formula	space group	system	functional	remark	result	experimental value
In3Te	R-3m	-	PBEsol	-	DOS within ~0.4 eV of EF 0.416 states/eV per atom	-
perovskite Ti3AlC	-	Br atom occupying a C lattice site, Br doping level: 25%	r2SCAN+SOC	-	DOS within ~0.4 eV of EF 0.763 states/eV per atom	-
Zr6TiC7	R-3m	-	PBEsol	-	DOS within ~0.4 eV of EF 0.167 states/eV per atom	-
SrPt4Ge12	Im-3	Si substituting for Ge, 4.17% Si	HSE06	-	DOS within ~0.4 eV of EF 0.400 states/eV per atom	-
MgHfZrPd	P4mm	-	LDA	-	DOS within ~0.4 eV of EF 0.616 states/eV per atom	-
Sc3WHf3N8	R-3m	-	PBEsol	-	DOS within ~0.4 eV of EF 0.282 states/eV per atom	-
AuAg4In7	Amm2	neutral In vacancy defect (6-fold site), periodic cell with 24 atoms	HSE12s	-	DOS within ~0.4 eV of EF 0.334 states/eV per atom	-
Pd7AlGe2	I4/mmm	Ga atom occupying a Ge lattice site, 1-in-6 replacement	PBEsol	-	DOS within ~0.4 eV of EF 0.283 states/eV per atom	-
Cu3In	I4/mmm	Au atom occupying a Cu lattice site (site 2 of 2), 1-in-24 replacement	HSE06	-	DOS within ~0.4 eV of EF 0.226 states/eV per atom	-
Sc4HfNi5	P4/mmm	neutral Sc on the Hf site, periodic cell with 40 atoms	r2SCAN	-	DOS within ~0.4 eV of EF 0.687 states/eV per atom	-
L12 MnNi3	-	-	HISS	-	DOS within ~0.4 eV of EF 0.338 states/eV per atom; spin polarization near the Fermi level -41.90 %; maximum site-projected spin moment 4.069 μB	ordered moment 3.2 μB (for Mn, ordered alloy)
Pd3In7	Im-3m	Au atom occupying a Pd lattice site, 1-in-12 replacement	HISS	doubtful	DOS within ~0.4 eV of EF 0.170 states/eV per atom	-
Sr3Ti2AlO9	P-3m1	-	optB88-vdW	-	DOS within ~0.4 eV of EF 0.385 states/eV per atom	-
BaAu2Sn	P63/mmc	Cu atom occupying an Au lattice site, Cu doping level: 25%	HISS	-	DOS within ~0.4 eV of EF 0.309 states/eV per atom	-
rocksalt niobium carbide	Fm-3m	Al atom occupying a Nb lattice site, 1-in-27 replacement	SOGGA	-	DOS within ~0.4 eV of EF 0.355 states/eV per atom	-
Hf2GaC	P63/mmc	Zn atom occupying a Ga lattice site, 1-in-8 replacement	r2SCAN	-	DOS within ~0.4 eV of EF 0.327 states/eV per atom	-
GeSiC3	Cm	neutral C vacancy defect (site 3 of 6), periodic cell with 30 atoms	LAK	-	DOS within ~0.4 eV of EF 0.121 states/eV per atom	-
YNpSb2	P4/mmm	Nb atom occupying a Np lattice site, 1-in-8 replacement	PBEsol	-	DOS within ~0.4 eV of EF 1.744 states/eV per atom; spin polarization near the Fermi level 83.82 %; maximum site-projected spin moment 3.629 μB	-
Ta3B4	Immm	In atom occupying a Ta lattice site (7-fold site), In doping level: 6.67%	HSE06	-	DOS within ~0.4 eV of EF 0.206 states/eV per atom	-
La2AuZn4Al3	P-4m2	-	HSE06	-	DOS within ~0.4 eV of EF 0.382 states/eV per atom	-
Mg2YAg	F-43m	-	PBEsol	-	DOS within ~0.4 eV of EF 0.600 states/eV per atom	-
Hf3Si2	P4/mbm	Nb substituting for Si, 1 in 12	HSE12s	-	DOS within ~0.4 eV of EF 0.494 states/eV per atom	-
SrRuIrGa2	I-4m2	neutral Ru on the Ir site, periodic cell with 25 atoms	r2SCAN	-	DOS within ~0.4 eV of EF 0.784 states/eV per atom	-
Sc8C3Se4O	R-3m	S substituting for Se (site 1 of 2), 1 in 8	HISS	-	DOS within ~0.4 eV of EF 0.230 states/eV per atom	-